Calculated properties

With HSE06 on r2SCAN geometries, we obtain for a Zn atom (with a share of the trapped electrons; neighbours O at 1.83 and 1.87 Å; nearest metal In at 2.59 Å; 2.25 Å from the defect) at an O vacancy (charge 0; the missing O was bonded to 2 In and 1 Zn; nearest metals In at 1.8 Å, Zn at 2.2 Å, In at 2.5 Å, Ga at 3.3 Å and In at 3.6 Å) in a-InGaZnO4 (low density, 4.75 g/cc) (remark: such values missed their lab check; a learned potential made the glass; includes a lasting rearrangement of the glass; the sign means little, as η is near 1) a nuclear quadrupole coupling constant C_Q of ⁶⁷Zn of 45.5 MHz and an asymmetry parameter of the nuclear quadrupole interaction of 0.93.